Calculated properties

## amorphous HfO2 with 6.7 OH/nm², reaction HfCl4 → HfCl3* + Cl* at a full inhibitor layer of butanoic acid (bound by nPrCOOH + OH* → C4H7O2* + H2O; 5.0 per nm²), 1.19 nm² periodic slab, gas held at 10 Pa
transition-state theory on optB88-vdW//r2SCAN+rVV10 results
remark: not checked against measurements; from a constrained structure, not a true saddle; in the adsorbed product the ligand only bridges to the surface; one patch of a glass that a learned potential made; other bonds change too; the inhibitors move aside, over an unknown barrier; the top may be a constrained point on the way into the layer; the top of the way in, as none of the reaction's own was located; with estimated vibrations
log10 of the reverse rate constant in s⁻¹ (250 °C): -0.9

## pristine Mo(110), reaction Ta(NtBu)(NMe2)3 → Ta(NtBu)(NMe2)2* + NMe2* (Ta(NtBu)(NMe2)3 = (tert-butylimido)tris(dimethylamido)tantalum) at a full inhibitor layer of aniline (bound by aniline → C6H6N* + ½ H2; 2.6 per nm²), less one molecule per cell,, 1.54 nm² periodic slab, gas held at 10 Pa
transition-state theory on optB88-vdW//r2SCAN+rVV10 results
remark: not checked against measurements; from a constrained structure, not a true saddle; with estimated vibrations
log10 of the reverse rate constant in s⁻¹ (250 °C): 2.2